Computed values

At the r2SCAN meta-GGA level, the (011) surface of Th3Pd4Cu4 [No. 71] (remark: on (011), nearest to Pd and Th) shows an E_FS(CH4 dissociation, adjacent fragments, r²SCAN) of -0.31 eV.

At the r2SCAN meta-GGA level, the (011) surface of La3Rh2Cu2Zn4 [No. 71] (remark: on (011), nearest to La and Rh) shows an E_FS(CH4 dissociation, adjacent fragments, r²SCAN) of -0.09 eV.